[B3LYP-D4/C-PCM with no outer waters] aqueous [Al(C2O4)(H2O)4]⁺, octahedral, singlet, ligand bound by 2 carboxyl O; ligand, in any protonation state: oxalate: smallest bond length r(Al–O) to a ligand carboxyl group = 1.859 Å, largest distance from Al to a coordinated carboxyl O atom = 1.870 Å, distance from Al to the nearest coordinated water oxygen = 1.907 Å, longest Al–water bond distance = 1.941 Å
[B3LYP-D4/C-PCM with no outer waters] Al(C6H5O7)(OH)(H2O)2⁻ (aq), octahedral, singlet, ligand bound by 1 alcohol OH and 2 carboxyl O, protonated at coordinated alcohol O; ligand, in any protonation state: citrate: smallest bond length r(Al–O) to a ligand carboxyl group = 1.886 Å, largest distance from Al to a coordinated carboxyl O atom = 1.908 Å, bond length from Al to the ligand's alcohol OH = 1.944 Å, bond distance between aluminum and the hydroxyl oxygen = 1.782 Å, distance from Al to the nearest coordinated water oxygen = 1.967 Å, longest Al–water bond distance = 1.991 Å